Computed values

* yttrium-doped wurtzite AlN (16.7% of cation sites), stress-free, single Al40Y8N48 special quasirandom structure, collective polarization reversal through the hexagonal-BN-like intermediate: r²SCAN (remark: the same calculation in r2SCAN+rVV10 missed its lab check; real films switch at far lower fields) intrinsic coercive field from the maximum slope of the switching path, forward 28.6 MV/cm, ideal coercive field from the steepest point of the switching energy profile, backward 28.5 MV/cm
* Pca2₁ Hf0.5Zr0.5O2 with Y on 12.5% and Nb on 12.5% of the cation sites, stress-free, one Hf12Zr12Y4Nb4O64 SQS, homogeneous ferroelectric reversal, oxygen shifting across the cation planes via the Pbcm phase: r2SCAN+rVV10 (remark: this method missed its lab check; real films switch at far lower fields) intrinsic coercive field from the maximum slope of the switching path, forward 14.6 MV/cm, ideal coercive field from the steepest point of the switching energy profile, backward 14.9 MV/cm
* polar o-HfO2 with 3.12% of the cations replaced by Mg and 1.56% of the O sites left vacant as compensation, ε = 0% (biaxial), (001) film, Hf31MgO63 SQS supercell, uniform P reversal along the tetragonal-mediated path: LDA (remark: the same calculation in r2SCAN+rVV10 missed its lab check; the tetragonal structure is distorted; real films switch at far lower fields) intrinsic coercive field from the maximum slope of the switching path, forward 16.6 MV/cm, ideal coercive field from the steepest point of the switching energy profile, backward 15.6 MV/cm
* polar orthorhombic (space group No. 29) ZrO2 co-substituted with Al (3.12% of cation sites) and Sc (3.12% of cation sites) plus compensating O-site vacancies (1.56% of O sites), stress-free cell, one SQS of composition Zr30AlScO63, uniform +P to -P reversal, polar ↔ spacer layers: LDA (remark: the same calculation in r2SCAN+rVV10 missed its lab check; real films switch at far lower fields) intrinsic coercive field from the maximum slope of the switching path, forward 9.3 MV/cm, ideal coercive field from the steepest point of the switching energy profile, backward 6.6 MV/cm
* Pca2₁ HfO2, (101) film, 0% biaxial strain, homogeneous switching with exchange of the polar and spacer layers: r2SCAN+rVV10 (remark: this method missed its lab check; real films switch at far lower fields) intrinsic coercive field from the maximum slope of the switching path, forward 16.2 MV/cm, ideal coercive field from the steepest point of the switching energy profile, backward 16.2 MV/cm
* polar o-ZrO2 with 3.12% of the cations replaced by Ba and 1.56% of the O sites left vacant as compensation, (001) film, -1% biaxial strain, Zr31BaO63 SQS cell, homogeneous polarization switching via Pbcm with O crossing the cation planes: GGA-PBEsol (remark: the same calculation in r2SCAN+rVV10 missed its lab check; real films switch at far lower fields) intrinsic coercive field from the maximum slope of the switching path, forward 17.2 MV/cm, ideal coercive field from the steepest point of the switching energy profile, backward 15.7 MV/cm
* polar orthorhombic (Pca21) Hf0.5Zr0.5O2, (001) film at -2% biaxial strain, one quasi-random Hf16Zr16O64 cell, uniform polarization reversal through the tetragonal structure: r²SCAN (remark: the same calculation in r2SCAN+rVV10 missed its lab check; real films switch at far lower fields) intrinsic coercive field from the maximum slope of the switching path, forward 15.8 MV/cm, ideal coercive field from the steepest point of the switching energy profile, backward 15.7 MV/cm
* wurtzite GaN with Sc on 16.7% of the cation sites, (0001) film at +3% biaxial strain, one quasi-random Ga40Sc8N48 cell, uniform polarization reversal through the layered hexagonal structure: r²SCAN (remark: the same calculation in r2SCAN+rVV10 missed its lab check; real films switch at far lower fields) intrinsic coercive field from the maximum slope of the switching path, forward 25.3 MV/cm, ideal coercive field from the steepest point of the switching energy profile, backward 25.4 MV/cm
* wurtzite GaN with La on 4.17% of the cation sites, stress-free, one quasi-random Ga46La2N48 cell, uniform polarization reversal through the layered hexagonal structure: LDA (remark: the same calculation in r2SCAN+rVV10 missed its lab check; real films switch at far lower fields) intrinsic coercive field from the maximum slope of the switching path, forward 39.3 MV/cm, ideal coercive field from the steepest point of the switching energy profile, backward 39.3 MV/cm
* Pca2₁ ZrO2 with Y on 6.25% and Nb on 6.25% of the cation sites, (001) film, -2% biaxial strain, Zr28Y2Nb2O64 SQS cell, homogeneous polarization switching via Pbcm with O crossing the cation planes: r²SCAN (remark: the same calculation in r2SCAN+rVV10 missed its lab check; real films switch at far lower fields) intrinsic coercive field from the maximum slope of the switching path, forward 14.4 MV/cm, ideal coercive field from the steepest point of the switching energy profile, backward 14.1 MV/cm
* polar orthorhombic (Pca21) ZrO2 with Sc on 6.25% of the cation sites and F on 3.12% of the anion sites, stress-free, one quasi-random Zr30Sc2O62F2 cell, uniform polarization reversal through the tetragonal structure: GGA-PBEsol (remark: the same calculation in r2SCAN+rVV10 missed its lab check; real films switch at far lower fields) intrinsic coercive field from the maximum slope of the switching path, forward 11.4 MV/cm, ideal coercive field from the steepest point of the switching energy profile, backward 10.0 MV/cm
* polar orthorhombic (space group No. 29) ZrO2 co-substituted with Al (6.25% of cation sites) and Ce (3.12% of cation sites) plus compensating O-site vacancies (1.56% of O sites), stress-free cell, one SQS of composition Zr29Al2CeO63, uniform +P to -P reversal, polar ↔ spacer layers: r2SCAN+rVV10 (remark: this method missed its lab check; real films switch at far lower fields) intrinsic coercive field from the maximum slope of the switching path, forward 6.3 MV/cm, ideal coercive field from the steepest point of the switching energy profile, backward 5.6 MV/cm
* polar orthorhombic (Pca21) HfO2 with Y on 12.5% of the cation sites and Nb on 12.5% of the cation sites, stress-free, one quasi-random Hf24Y4Nb4O64 cell, uniform polarization reversal through the tetragonal structure: LDA (remark: the same calculation in r2SCAN+rVV10 missed its lab check; real films switch at far lower fields) intrinsic coercive field from the maximum slope of the switching path, forward 11.9 MV/cm, ideal coercive field from the steepest point of the switching energy profile, backward 13.6 MV/cm
* polar orthorhombic (Pca21) ZrO2 with Y on 6.25% of the cation sites and compensating vacancies on 1.56% of the O sites, (001) film at -2% biaxial strain, one quasi-random Zr30Y2O63 cell, uniform polarization reversal through the tetragonal structure: r2SCAN+rVV10 (remark: this method missed its lab check; real films switch at far lower fields) intrinsic coercive field from the maximum slope of the switching path, forward 7.6 MV/cm, ideal coercive field from the steepest point of the switching energy profile, backward 7.0 MV/cm
* polar o-HfO2 with 3.12% of the cations replaced by Pb and 1.56% of the O sites left vacant as compensation, stress-free cell, one SQS of composition Hf31PbO63, uniform +P to -P reversal, polar ↔ spacer layers: r²SCAN (remark: the same calculation in r2SCAN+rVV10 missed its lab check; another path to the same state is lower; real films switch at far lower fields) intrinsic coercive field from the maximum slope of the switching path, forward 17.8 MV/cm, ideal coercive field from the steepest point of the switching energy profile, backward 13.0 MV/cm
* polar orthorhombic (space group No. 29) HfO2 co-substituted with Gd (6.25% of cation sites) and Si (3.12% of cation sites) plus compensating O-site vacancies (1.56% of O sites), stress-free, single Hf29Gd2SiO63 special quasirandom structure, collective polarization reversal through the nonpolar tetragonal intermediate: GGA-PBEsol (remark: the same calculation in r2SCAN+rVV10 missed its lab check; real films switch at far lower fields) intrinsic coercive field from the maximum slope of the switching path, forward 10.2 MV/cm, ideal coercive field from the steepest point of the switching energy profile, backward 8.2 MV/cm
* polar o-HfO2 with 12.5% of the cations replaced by In and 3.12% of the O sites left vacant as compensation, stress-free, single Hf28In4O62 special quasirandom structure, collective polarization reversal through the nonpolar tetragonal intermediate: LDA (remark: the same calculation in r2SCAN+rVV10 missed its lab check; the tetragonal structure is no minimum here, so the path may pass by others; real films switch at far lower fields) intrinsic coercive field from the maximum slope of the switching path, forward 14.5 MV/cm, ideal coercive field from the steepest point of the switching energy profile, backward 7.4 MV/cm
* polar o-ZrO2 with 6.25% of the cations replaced by Ge, (001) film, -1% biaxial strain, Zr30Ge2O64 SQS cell, homogeneous polarization switching via Pbcm with O crossing the cation planes: GGA-PBEsol (remark: the same calculation in r2SCAN+rVV10 missed its lab check; real films switch at far lower fields) intrinsic coercive field from the maximum slope of the switching path, forward 15.6 MV/cm, ideal coercive field from the steepest point of the switching energy profile, backward 15.7 MV/cm
* wz-AlN with Zr and compensating vacancies on 18.8% and 6.25% of the cation lattice sites, respectively, stress-free, single Al36Zr9N48 special quasirandom structure, collective polarization reversal through the hexagonal-BN-like intermediate: r2SCAN+rVV10 (remark: this method missed its lab check; real films switch at far lower fields) intrinsic coercive field from the maximum slope of the switching path, forward 17.4 MV/cm, ideal coercive field from the steepest point of the switching energy profile, backward 16.5 MV/cm
* scandium-doped wurtzite GaN (50% of cation sites), (0001) film with εxx = εyy = -1% in the film plane, one Ga24Sc24N48 SQS supercell, all dipoles reversed together via the layered hexagonal structure: GGA-PBEsol (remark: the same calculation in r2SCAN+rVV10 missed its lab check; real films switch at far lower fields) intrinsic coercive field from the maximum slope of the switching path, forward 17.5 MV/cm, ideal coercive field from the steepest point of the switching energy profile, backward 17.3 MV/cm
* gadolinium-doped wurtzite AlN (33.3% of cation sites), (0001) film with εxx = εyy = 0% in the film plane, one Al32Gd16N48 SQS supercell, all dipoles reversed together via the layered hexagonal structure: GGA-PBEsol (remark: the same calculation in r2SCAN+rVV10 missed its lab check; real films switch at far lower fields) intrinsic coercive field from the maximum slope of the switching path, forward 30.3 MV/cm, ideal coercive field from the steepest point of the switching energy profile, backward 30.7 MV/cm
* polar o-phase HfO2 with Ce replacing 12.5% of the cations plane by plane, in adjacent cation planes normal to its a axis, polar–spacer layer exchange pathway, uniform ferroelectric switching in a Hf28Ce4O64 supercell at zero stress: r2SCAN+rVV10 (remark: this method missed its lab check; another path to the same state is lower; real films switch at far lower fields) intrinsic coercive field from the maximum slope of the switching path, forward 16.2 MV/cm, ideal coercive field from the steepest point of the switching energy profile, backward 16.2 MV/cm
* polar o-ZrO2 with 6.25% of the cations replaced by Sn, stress-free, one Zr30Sn2O64 SQS, homogeneous ferroelectric reversal, oxygen shifting across the cation planes via the Pbcm phase: GGA-PBEsol (remark: the same calculation in r2SCAN+rVV10 missed its lab check; real films switch at far lower fields) intrinsic coercive field from the maximum slope of the switching path, forward 14.0 MV/cm, ideal coercive field from the steepest point of the switching energy profile, backward 13.9 MV/cm
* ytterbium-doped wurtzite GaN (4.17% of cation sites), stress-free, single Ga46Yb2N48 special quasirandom structure, collective polarization reversal through the hexagonal-BN-like intermediate: GGA-PBEsol (remark: the same calculation in r2SCAN+rVV10 missed its lab check; real films switch at far lower fields) intrinsic coercive field from the maximum slope of the switching path, forward 37.5 MV/cm, ideal coercive field from the steepest point of the switching energy profile, backward 37.5 MV/cm
* polar o-Hf0.5Zr0.5O2 with 6.25% of the cations replaced by Y and 1.56% of the O sites left vacant as compensation, (001) film, -3% biaxial strain, Hf15Zr15Y2O63 SQS cell, homogeneous polarization switching via Pbcm with O crossing the cation planes: GGA-PBEsol (remark: the same calculation in r2SCAN+rVV10 missed its lab check; real films switch at far lower fields) intrinsic coercive field from the maximum slope of the switching path, forward 17.9 MV/cm, ideal coercive field from the steepest point of the switching energy profile, backward 16.4 MV/cm
* polar o-Hf0.5Zr0.5O2 with 3.12% of the cations replaced by Ca and 1.56% of the O sites left vacant as compensation, ε = -2% (biaxial), (111) film, Zr16Hf15CaO63 SQS supercell, uniform P reversal, spacer and polar layers trading places: LDA (remark: the same calculation in r2SCAN+rVV10 missed its lab check; real films switch at far lower fields) intrinsic coercive field from the maximum slope of the switching path, forward 7.9 MV/cm, ideal coercive field from the steepest point of the switching energy profile, backward 5.6 MV/cm
* polar orthorhombic (Pca21) HfO2 with Sn on 3.12% of the cation sites and uncompensated vacancies on 1.56% of the O sites, stress-free, one quasi-random Hf31SnO63 cell, uniform polarization reversal through the tetragonal structure: r²SCAN (remark: the same calculation in r2SCAN+rVV10 missed its lab check; real films switch at far lower fields) intrinsic coercive field from the maximum slope of the switching path, forward 15.8 MV/cm, ideal coercive field from the steepest point of the switching energy profile, backward 11.9 MV/cm
* indium-doped wurtzite AlN (8.33% of cation sites), (0001) film with εxx = εyy = +3% in the film plane, one Al44In4N48 SQS supercell, all dipoles reversed together via the layered hexagonal structure: LDA (remark: the same calculation in r2SCAN+rVV10 missed its lab check; real films switch at far lower fields) intrinsic coercive field from the maximum slope of the switching path, forward 24.6 MV/cm, ideal coercive field from the steepest point of the switching energy profile, backward 24.5 MV/cm
* wurtzite GaN with Mg on 33.3% of the cation sites and Ta on 16.7% of the cation sites, stress-free, one quasi-random Ga24Mg16Ta8N48 cell, uniform polarization reversal through the layered hexagonal structure: r²SCAN (remark: the same calculation in r2SCAN+rVV10 missed its lab check; real films switch at far lower fields) intrinsic coercive field from the maximum slope of the switching path, forward 13.6 MV/cm, ideal coercive field from the steepest point of the switching energy profile, backward 16.3 MV/cm
* Al-substituted polar orthorhombic Hf0.5Zr0.5O2 with Al on 6.25% of cation sites, having compensating vacancies on 1.56% and uncompensated vacancies on 1.56% of its O sites, stress-free, one Hf15Zr15Al2O62 SQS, homogeneous ferroelectric reversal, oxygen shifting across the cation planes via the Pbcm phase: LDA (remark: the same calculation in r2SCAN+rVV10 missed its lab check; real films switch at far lower fields) intrinsic coercive field from the maximum slope of the switching path, forward 17.6 MV/cm, ideal coercive field from the steepest point of the switching energy profile, backward 15.4 MV/cm
* polar orthorhombic (Pca21) Hf0.5Zr0.5O2 with La on 6.25% of the cation sites, Ti on 3.12% of the cation sites and compensating vacancies on 1.56% of the O sites, stress-free, one quasi-random Zr15Hf14La2TiO63 cell, uniform polarization reversal with oxygen crossing the cation planes, through Pbcm: r²SCAN (remark: the same calculation in r2SCAN+rVV10 missed its lab check; real films switch at far lower fields) intrinsic coercive field from the maximum slope of the switching path, forward 15.3 MV/cm, ideal coercive field from the steepest point of the switching energy profile, backward 15.2 MV/cm
* polar orthorhombic (space group No. 29, Pca2_1) HfO2 containing Mo on 6.25% of cation sites and compensating cation-site vacancies on 3.12% of cation sites, stress-free cell, one SQS of composition Hf29Mo2O64, uniform +P to -P reversal, polar ↔ spacer layers: LDA (remark: the same calculation in r2SCAN+rVV10 missed its lab check; another path to the same state is lower; real films switch at far lower fields) intrinsic coercive field from the maximum slope of the switching path, forward 18.2 MV/cm, ideal coercive field from the steepest point of the switching energy profile, backward 17.8 MV/cm